{"compound": "one additional F atom incorporated in an amorphous Ta₃₆Si₁₄N₅₀ matrix", "system": "averaged over structural models, ZPE neglected", "method": "RPBE on rescaled r2SCAN geometries", "remark": "not checked against measurements; a cell of the glass isn't fully settled; a learned potential made the glass", "lowest site solution energy per atom referenced to gaseous F₂ [eV]": -3.35}
{"compound": "an extra F atom in amorphous Ti42Si8N50", "system": "in one cell, at the most stable site, with nearby atoms Ti 2.08, Ti 2.30, Ti 2.31, Ti 2.52 Å away, without zero-point energy", "method": "PBEsol on rescaled r2SCAN geometries", "remark": "not checked against measurements; a learned potential made the glass", "lowest site solution energy per atom referenced to gaseous F₂ [eV]": -4.44}
{"compound": "one additional H atom incorporated in an amorphous W₂N matrix", "system": "most favorable site in a single supercell, 1.02, 2.17 and 2.42 Å from nearby N atoms, zero-point energy not included", "method": "r2SCAN", "remark": "not checked against measurements; the glass itself settled at a site, which makes this unsure; a learned potential made the glass", "lowest site solution energy per atom referenced to gaseous H₂ [eV]": -0.48}
{"compound": "one additional B atom incorporated in an amorphous Ta₂N matrix", "system": "in one cell, at the most stable site, with nearby atoms Ta 2.24, Ta 2.25, Ta 2.27, Ta 2.42, Ta 2.43, Ta 2.51, Ta 2.78 Å away, without zero-point energy", "method": "RPBE on rescaled r2SCAN geometries", "remark": "not checked against measurements; a learned potential made the glass", "solution energy at the most stable site (per atom, from α-rhombohedral B) [eV]": -1.62}
{"compound": "one additional O atom incorporated in an amorphous Ir₄₅Ta₅₅ matrix", "system": "one simulation cell, energetically preferred site, four Ta atoms at 2.00, 2.04, 2.06 and 2.10 Å, ZPE neglected", "method": "r2SCAN", "remark": "not checked against measurements; a site's energy may be too low, if the glass itself settled; a learned potential made the glass", "dissolution energy per atom from gaseous triplet O₂ at the most stable site [eV]": -3.69}
{"compound": "an extra O atom in amorphous TiSi", "system": "in one cell, at the most stable site, with nearby atoms Ti 1.94, Ti 1.98, Ti 1.99, Ti 2.02 Å away, without zero-point energy", "method": "RPBE on rescaled r2SCAN geometries", "remark": "not checked against measurements; a learned potential made the glass", "dissolution energy per atom from gaseous triplet O₂ at the most stable site [eV]": -3.40}
{"compound": "one additional O atom incorporated in an amorphous WSi₂ matrix", "system": "averaged over structural models, ZPE neglected", "method": "r2SCAN", "remark": "not checked against measurements; the glass itself settled at a site, which makes this unsure; a learned potential made the glass", "dissolution energy per atom from gaseous triplet O₂ at the most stable site [eV]": -3.05}
{"compound": "an extra N atom in amorphous W2N", "system": "in one cell, at the most stable site, with nearby atoms W 2.02, W 2.08, W 2.09, W 2.09 Å away, without zero-point energy", "method": "RPBE on rescaled r2SCAN geometries", "remark": "not checked against measurements; the glass itself settled at a site, which makes this unsure; a learned potential made the glass", "lowest site solution energy per atom referenced to gaseous N₂ [eV]": -0.89}
{"compound": "one additional N atom incorporated in an amorphous TaN matrix", "system": "averaged over structural models, ZPE neglected", "method": "r2SCAN", "remark": "not checked against measurements; the glass itself settled at a site, which makes this unsure; a most stable site has a host atom moved to another place, and a lower one may have been missed; a learned potential made the glass", "lowest site solution energy per atom referenced to gaseous N₂ [eV]": -1.87}
{"compound": "an extra F atom in amorphous Ru50Ta50", "system": "mean over cells, without zero-point energy", "method": "RPBE on rescaled r2SCAN geometries", "remark": "not checked against measurements; a learned potential made the glass", "lowest site solution energy per atom referenced to gaseous F₂ [eV]": -1.53}
{"compound": "one additional H atom incorporated in an amorphous Ta₄N₅ matrix", "system": "in one cell, at the most stable site, with nearby atoms N 1.03, N 1.99, Ta 2.63 Å away, without zero-point energy", "method": "PBEsol on rescaled r2SCAN geometries", "remark": "not checked against measurements; a learned potential made the glass", "lowest site solution energy per atom referenced to gaseous H₂ [eV]": -0.56}
{"compound": "one additional C atom incorporated in an amorphous TaN matrix", "system": "in one cell, at the most stable site, with nearby atoms Ta 2.15, Ta 2.17, Ta 2.18, Ta 2.20, Ta 2.22, Ta 2.35 Å away, without zero-point energy", "method": "r2SCAN", "remark": "not checked against measurements; a learned potential made the glass", "solution energy at the most stable site (per atom, from diamond) [eV]": -0.71}
{"compound": "an extra H atom in amorphous Ti37Al27C36", "system": "mean over cells, without zero-point energy", "method": "RPBE on rescaled r2SCAN geometries", "remark": "not checked against measurements; a learned potential made the glass", "lowest site solution energy per atom referenced to gaseous H₂ [eV]": -0.26}
{"compound": "one additional F atom incorporated in an amorphous Ta₄N₅ matrix", "system": "most favorable site in a single supercell, 2.08, 2.27 and 2.30 Å from nearby Ta atoms, zero-point energy not included", "method": "r2SCAN", "remark": "not checked against measurements; a most stable site has a host atom moved to another place, and a lower one may have been missed; a learned potential made the glass", "lowest site solution energy per atom referenced to gaseous F₂ [eV]": -4.25}
{"compound": "one additional F atom incorporated in an amorphous W₂N matrix", "system": "in one cell, at the most stable site, with nearby atoms W 2.22, W 2.26, N 2.42, N 2.47, N 2.52, W 2.58 Å away, without zero-point energy", "method": "PBEsol on rescaled r2SCAN geometries", "remark": "not checked against measurements; the glass itself settled at a site, which makes this unsure; a most stable site has a host atom moved to another place, and a lower one may have been missed; a learned potential made the glass", "lowest site solution energy per atom referenced to gaseous F₂ [eV]": -2.94}
{"compound": "one additional C atom incorporated in an amorphous TiSi matrix", "system": "averaged over structural models, ZPE neglected", "method": "PBEsol on rescaled r2SCAN geometries", "remark": "not checked against measurements; a learned potential made the glass", "solution energy at the most stable site (per atom, from diamond) [eV]": -0.70}